TaBeB [P$\bar{6}$m2] by DFT (r2SCAN) -> K$_{0}$ 255 GPa
Zr$_{2}$B$_{2}$N [R$\bar{3}$m] by DFT (r2SCAN) -> K$_{0}$ 250 GPa
anatase (TiO$_{2}$) by DFT (r2SCAN) -> K$_{0}$ 199 GPa; vs experimental value: bulk modulus = 179 GPa (anatase)
Cs$_{3}$TlI$_{4}$ [R$\bar{3}$m] by DFT (r2SCAN) -> K$_{0}$ 11 GPa
Nb$_{2}$Mn$_{3}$Sn [P6$_{3}$/mmc] by DFT (PBEsol) -> K$_{0}$ 193 GPa
ZrMoBN [Cmcm] by DFT (r2SCAN) -> K$_{0}$ 289 GPa
Mn$_{6}$WO$_{12}$ [R$\bar{3}$] by DFT (r2SCAN) -> K$_{0}$ 176 GPa
trigonal YMn₃O₅ [P3m1, trigonal] by DFT (r2SCAN) -> K$_{0}$ 146 GPa
cubic AlP by LAK -> K$_{0}$ 90 GPa; vs experimental value: bulk modulus = 95 GPa
MgMo2O7 [P-1] by DFT (r2SCAN) -> K$_{0}$ 58 GPa
Fe$_{2}$Al$_{2}$Ge [I4/mmm] by DFT (r2SCAN) -> K$_{0}$ 119 GPa
Mg$_{6}$CoFe$_{16}$CrO$_{31}$N [P1] by DFT (r2SCAN) -> K$_{0}$ 179 GPa